Simulation summary

Within LAK on r2SCAN geometries, a Zn atom (bonded to 4 O at 1.86 to 2.12 Å) in a-InGaZnO (In:Ga:Zn = 1:1:4) (quenched sample no. 2, free of defects) (remark: such values missed their lab check; a learned potential made the glass) is found to have a ⁶⁷Zn C_Q of 34.7 MHz.

Within r2SCAN+rVV10, an orthorhombic (Pca2_1) Hf0.5Zr0.5O2(001) ferroelectric capacitor with Ti-terminated TiN(111) electrodes at zero bias (8 cation planes thick, ordered alloy, rock-salt TiN strained to fit the film, abrupt single-domain model, polarization counted from cubic fluorite, with Ti in place of all the outermost cations at its top interface, polarized away from the top interface, at the interface that the polarization points toward) (remark: not checked against measurements; the film became distorted at an interface; the film reconstructed here) is found to have an areal density of O(film)–Ti(electrode) contacts of 22.7 per nm², a shortest distance from a film oxygen atom to an electrode titanium atom of 2.09 Å, an interatomic distance averaged over O(film)···Ti(electrode) contacts of 2.18 Å, an areal density of Hf(film)–Ti(electrode) contacts of 12.6 per nm², a shortest distance from a film hafnium atom to an electrode titanium atom of 2.87 Å and an interatomic distance averaged over Hf(film)···Ti(electrode) contacts of 3.27 Å.

Within r2SCAN+rVV10, an adsorbed W monomer on the p(2×2) buckled-dimer phase of clean Si(100) (remark: this method missed its lab check on metal adatoms; it lies within the top layers, so is no ordinary adatom) is found to have an adatom adsorption energy E_ads (gas-phase atom as zero, negative if bound) of -5.857 eV.

Within DFT-LDA, the polar Pca2₁ phase of ZrO2 with 3.12 cat.% Ca and compensating vacancies on 1.56% of O sites (film orientation (111), biaxial strain 0%, one Zr31CaO63 SQS, switching path: uniform, via tetragonal) (remark: not checked against measurements) is found to have a polarisation switching barrier of 28.4 meV per formula unit, an energy of the polarization-reversed state with respect to the starting state, for a fixed dopant arrangement of 13.3 meV per formula unit and a ferroelectric polarization Ps along c, half of the total reversal 2P_s of 50.9 μC/cm2.

Within rev-vdW-DF2 on r2SCAN+rVV10 geometries, one Ta atom on free-standing monolayer 1H-MoSe2 with O in place of one Se of the upper face (remark: the same calculation in r2SCAN+rVV10 missed its lab check; the atom pulls one of the sheet's from its place) is found to have a saddle-point energy for passing through, measured from the free-atom limit of -3.59 eV and a transition-state energy of through-layer migration, adatom on the pristine layer as reference of -1.26 eV.

Within r2SCAN on HSE06 geometries, boron at the aluminum position neighboring an aluminum vacancy in wurtzite aluminum nitride (P63mc, no. 186) (charge 0, spin 3/2, about C1 symmetry, nucleus: N with 1 B at 1.59 Å and 2 Al at 1.93 to 1.94 Å, with the most spin) is found to have a quadrupolar coupling constant CQ for nitrogen-14 of 4.28 MHz and a Voronoi spin population of the atom of 0.768 electrons.

Bis(cyclopentadienyl)ruthenium adsorbed on a full inhibitor layer of butanal (bound by butanal → C4H7O* + ½ H2; 5.6 per nm²), less one molecule per cell, on TiN(100) (clean surface) (cell footprint 1.78 nm²) was studied in rev-vdW-DF2//r2SCAN+rVV10 (remark: not checked against measurements), where its non-dissociative adsorption energy (negative if bound) equals -0.48 eV.

Within r2SCAN meta-GGA, interstitial Ni at the threading mixed (a+c) dislocation in GaN (P63mc) (Burgers vector 1/3⟨11-23⟩, line along [0001], glide plane (1-100), lowest core structure found, one defect per 10.4 Å of line) (remark: this method missed its lab check in Si; the core shifts or is rebuilt, so it depends on the defects' spacing; may not be converged with the cell's size) is found to have a segregation energy to the dislocation for charge state +1, sign chosen so that positive means attraction of 4.36 eV, a segregation energy to the dislocation for charge state +2, sign chosen so that positive means attraction of 4.24 eV and a segregation energy to the dislocation for charge state 0, sign chosen so that positive means attraction of 4.54 eV.